DFT results

Compound, Space group, Case, Functional, Remark, Result, expt.
B8 barium monoxide, -, -, LDA, -, calculated Eg 2.37 eV, "BaO (rocksalt, Fm-3m): band gap = 4.0 eV"
Ca3Au2, P-3m1, -, optPBE-vdW, -, calculated Eg 0.00 eV, -
CaZn3Al4, P4/mmm, -, HSE06, -, density of states within about 0.2 eV of the Fermi energy 0.306 states/eV per atom, -
La4Ag3Zn, P4/mmm, at 8 GPa, AM05, -, density of states within about 0.2 eV of the Fermi energy 0.992 states/eV per atom, -
CSi3, P-6m2, "+2.25% biaxial strain in the (0001) plane, other dimensions held", PET-OMat-S (machine-learned potential), -, E(ε) − E(0) 8.611 meV/atom; average of the two in-plane principal stresses (tension taken as positive) 4.071 GPa, -
Y2AlN3, Immm, "+2.4% biaxial strain in the (010) plane, other dimensions held", PBEsol, -, E(ε) − E(0) 18.98 meV/atom; average of the two in-plane principal stresses (tension taken as positive) 9.440 GPa, -
TiSi2C3, P3m1, -, vdW-DF-cx, -, harmonic mean of the directional hole effective masses 0.820 m0, -
AgAl3As2Te2, P-4m2, -, PET-OMAD-S (machine-learned potential), -, bulk elastic modulus 57 GPa, -
Rh2PtGa, P4/mmm, -, r²SCAN, without LO-TO splitting, ω_max(Γ) 222 cm-1, -
CaCd2ZnSe4, R3m, -, r²SCAN+D3(BJ), -, calculated minimum direct band gap 1.350 eV, -
Nb3Cu2AuZn6, Cmmm, -, BEEF-vdW, -, mean atomic volume 15.5 Å³ per atom, -
Ca2CdO3, P-3m1, -, G0W0+BSE, -, n(589 nm) with excitonic effects 2.104, -
Mg6SeS5, P-62m, -, TASK, -, calculated minimum direct band gap 5.302 eV, -
Li2InGaSe4, I-4, +1% uniaxial strain along [001], HSE06, -, calculated Eg 2.85 eV, -
MgBe2Zn2Te5, R3m, -, LAK, -, calculated minimum direct band gap 2.613 eV, -
SrAg5, P6/mmm, "+3% biaxial strain in the (11-20) plane, other dimensions held", LDA, -, calculated Eg 0.00 eV, -
lanthanum indium oxide, P63/mmc, "-3% uniaxial strain along [11-20], other dimensions held", DD-PBE0, -, calculated minimum direct band gap 4.736 eV, -
Sc2VPO8, I-4m2, -, r²SCAN, -, mean atomic volume 11.2 Å³ per atom, -
VIr3, Pm-3m, at 9 GPa, PBEsol, -, density of states within about 0.2 eV of the Fermi energy 0.538 states/eV per atom; mean Fermi velocity ⟨vF⟩ 4.848 10⁵ m/s, -
rubidium magnesium trichloride, Pm-3m, -0.5% biaxial strain in the (110) plane, PBEsol+D3, -, E(ε) − E(0) 0.433 meV/atom; average of the two in-plane principal stresses (tension taken as positive) -0.399 GPa, -
HfSn2GeO8, C2/m, -, PBE0, -, calculated minimum direct band gap 4.524 eV, -
Ba2AgMg, Amm2, -, PBEsol, -, S-wave velocity of the polycrystalline material 1.350 km/s; Debye temperature from elastic constants 133.8 K, -
Al8P5Sb3, Pm, +1.5% biaxial strain in the (010) plane, HSE06, -, min. optical phonon freq. at Γ (imag. as negative) 52.00 cm-1, -
Ba2Bi3, Immm, +2% biaxial strain in the (001) plane, PBEsol, without LO-TO splitting, ω_max(Γ) 103 cm-1, -